Calculated properties

Sr2GaSbO6 (I4/m) by r²SCANh (remark: without LO-TO splitting) -> top optical phonon 808 cm-1
Ag6OsCl12 (R-3) by r2SCAN -> depth of absorption at 30.4 nm by TDDFT 31.9 nm, depth of absorption at 58.4 nm by TDDFT 10.3 nm, reflectance at 30.4 nm by TDDFT 0.44 %, reflectance at 58.4 nm by TDDFT 7.8 %, depth of absorption at 30.4 nm over that at 58.4 nm 3.1
Sc2RuIn (P4/mmm) by r2SCAN -> energy of formation -0.66 eV/atom
Chevrel-phase Mo3Te4 by r2SCAN -> energy of formation -0.30 eV/atom